First-principles data

formula & symmetry & system & functional & remark & phonon heat conductivity at a temperature of 200 K [W m-1 K-1] & phonon heat conductivity at a temperature of 400 K [W m-1 K-1] & phonon heat conductivity at a temperature of 600 K [W m-1 K-1] \\
\hline
silicon (Si) & - & substitutional Mo dopant, charge -1, 1 unpaired electron, no free-carrier scattering, 1e20 defects/cm³ & r²SCAN + T-matrix and Boltzmann transport & this method missed its lab check on dopants that give free carriers; leaves out scattering by the defect's spin or reorientation; sensitive to a small gap between the defect's levels & 103 & 57.7 & 41.2 \\
monoclinic hafnium oxide & - & P in an interstitial position, charge +3, no free-carrier scattering, 1e20 defects/cm³, averaged over directions & r²SCAN + T-matrix and Boltzmann transport & this method missed its lab check on dopants that give free carriers; the defect's scattering is probably a little low; the host's anharmonic force constants fit less well than usual & 13.8 & 7.66 & 5.51 \\
gallium nitride (GaN) & - & Re-for-Ga substitution, charge +2, 2 unpaired electrons, no free-carrier scattering, 1e20 defects/cm³, averaged over directions & HSE06 (partly with r²SCAN force constants) + T-matrix and Boltzmann transport & the same calculation in r2SCAN missed its lab check on dopants that give free carriers; the defect's scattering is probably a little low; leaves out scattering by the defect's spin or reorientation; from a small supercell, whose images affect the defect strongly & 129 & 72.9 & 53.9 \\
3C-silicon carbide & F-43m, No. 216 & P in an interstitial position, charge +1, no free-carrier scattering, 1e20 defects/cm³ & HSE06 (partly with r²SCAN force constants) + T-matrix and Boltzmann transport & the same calculation in r2SCAN missed its lab check on dopants that give free carriers; the defect's scattering is probably a little low; may not be converged in the phonon mesh; from a small supercell, whose images affect the defect strongly & 266 & 154 & 113 \\
α-alumina & - & P in an interstitial position, charge -1, no free-carrier scattering, 1e20 defects/cm³, averaged over directions & r²SCAN + T-matrix and Boltzmann transport & this method missed its lab check on dopants that give free carriers; the defect's scattering is probably a little low & 37.7 & 19.0 & 13.6 \\
zinc-blende AlAs & F-43m & Ta on Al's site, charge +2, no free-carrier scattering, 1e20 defects/cm³ & HSE06 (partly with r²SCAN force constants) + T-matrix and Boltzmann transport & the same calculation in r2SCAN missed its lab check on dopants that give free carriers; the defect's scattering is probably a little low; from a small supercell, whose images affect the defect strongly & 32.5 & 20.8 & 15.9 \\
zinc telluride (ZnTe) & - & Sn-for-Zn substitution, neutral, Sn relaxed off the site, like an interstitial beside a vacancy, 1e20 defects/cm³ & r²SCAN + T-matrix and Boltzmann transport & this method missed its lab check & 10.8 & 6.70 & 4.84 \\